First-principles data

Calculations on rhombohedral Be2NiO6Pd (space group R3) with PBEsol+DMFT yield a highest long-lived on-site d-electron moment in the paramagnetic (PM) phase of 0.000 μB and an instantaneous d-shell moment (maximum over sites) of 1.168 μB. With MACE-MPA-0 (machine-learned potential), we obtain for tetragonal Al4Ga2HgLa (space group P4/mmm) (remark: doubtful: it relaxed to a cell whose proportions differ from the given one's by over 8%) an atomic volume of 20.4 Å³ per atom.